DFT results

compound & symmetry & system & theory & remark & result \\
\hline
Zr$_2$AlSi$_2$ & C2/c, no. 15 & (010)-oriented surface, 7.8 Å film & rMS-RPBEl & doubtful: it includes the strain energy of another functional's geometry & surface formation energy 1.66 J/m2 \\
ordered In$_{0.875}$Al$_{0.125}$Sb & P1, no. 1 & magnesium replacing indium (site 7 of 7), 1 in 14 & HSE06 hybrid DFT & doubtful & substitutional energy 0.30 eV \\
Sc$_3$Ir$_2$Zn & P4/mmm, no. 123 & (110)-oriented surface, 9.0 Å film & SG4 & - & work function φ 3.82 eV \\
RbLiSe & P4/nmm & (100) surface, 11.4 Å film & DFT (PBEsol) & - & electron affinity χ 1.94 eV \\
Sb$_8$Te$_3$ & C2/m, no. 12 & neutral antimony vacancy (site 2 of 4), 33-atom cell, Sb-rich & PET-OMAD-S (machine-learned potential) & doubtful: it includes the strain energy of another functional's geometry & formation energy E$_f$ 1.42 eV \\
Nb$_5$Pd$_4$As$_4$ & - & (110) surface slab, about 7 Å thick & DFT (PBEsol) & - & calculated E$_{gap}$ 0.00 eV \\
Ga$_2$SbS$_4$ & I4/m, no. 87 & (100)-oriented surface, 3.6 Å film & r2SCAN meta-GGA & - & mean nearest-neighbour (NN) spacing 2.344 angstrom; film thickness t from the outermost nuclear positions 2.254 angstrom; smallest interatomic separation 2.265 angstrom \\
V2TiMoO8 (vanadium titanium molybdenum oxide) & Cmm2 & (100) slab, 9.7 Å thin film & r2SCAN meta-GGA & doubtful & spin polarization P close to the Fermi level 47.75 % \\
CaCo3V4O12 & Im-3 & neutral Co-on-V antisite, 40-atom cell & r2SCAN+rVV10 & doubtful: the run may have ended in a false, metastable or unconverged electronic or spin state & density of states N(E) averaged over approximately E$_F$ ± 0.4 eV 0.392 states/eV per atom; spin polarization P close to the Fermi level 55.51 %; total magnetization of the cell 25.64 μ_B \\
HfTa$_4$Ir$_5$ & P4/mmm, no. 123 & - & r2SCAN meta-GGA & - & density of states N(E) averaged over approximately E$_F$ ± 0.2 eV 0.726 states/eV per atom \\
ordered Zr$_{0.25}$Ti$_{0.75}$Sb$_{0.5}$P$_{0.5}$ & P3m1, no. 156 & neutral phosphorus vacancy (next to 6 Ti), 32-atom cell, from the pure elements & optB88-vdW & doubtful: it includes the strain energy of another functional's geometry & formation energy E$_f$ 4.64 eV \\
Ti7VSi8 & Pmmm & Ta substituting for Ti (site 5 of 5), 1 in 14 & HSE06 hybrid DFT & - & density of states N(E) averaged over approximately E$_F$ ± 0.4 eV 0.443 states/eV per atom \\
Mg$_3$Y$_3$Au$_2$Cu & P-62m, no. 189 & (10-10)-oriented surface, 6.5 Å film & r2SCAN+SOC & doubtful: it includes the strain energy of another functional's geometry & surface formation energy 1.30 J/m2 \\
ordered Zn$_{0.125}$Cd$_{0.125}$Hg$_{0.75}$Te & Pm, no. 6 & - & HSE06 hybrid DFT & doubtful: it includes the strain energy of another functional's geometry & energy relative to the composition-weighted average of CdHg$_3$Te$_4$ and ZnHg$_3$Te$_4$ in their Pmn21 forms 1.781 meV atom⁻¹ \\
Zr$_7$Te & Fm-3m, no. 225 & - & DFT (PBEsol) & - & density of states N(E) averaged over approximately E$_F$ ± 0.4 eV 1.155 states/eV per atom \\
Hg$_4$Mg$_8$Te$_7$SSe$_4$ & P3m1, no. 156 & - & HSE06 hybrid DFT & doubtful: it includes the strain energy of another functional's geometry & energy relative to the composition-weighted average of HgMg$_2$S$_2$Se and HgMg$_2$Te$_2$Se in their P3m1 forms 0.067 meV atom⁻¹ \\